Simulation summary

- TiZn2 (space group P-62m): LDA (remark: doubtful: the average over energy may be far from the value at the Fermi level itself, and can even change the other way) density of states N(E) averaged over approximately E_F ± 0.2 eV 0.654 states/eV per atom
- Cu4MoRh (space group F-43m): HISS density of states N(E) averaged over approximately E_F ± 0.2 eV 0.503 states/eV per atom